## Cr4Ru(100) surface (I4/m), thickness t = 12.8 Å
PBEsol results
electronic DOS in a window of about ±0.2 eV centered on the Fermi energy: 1.115 states/eV per atom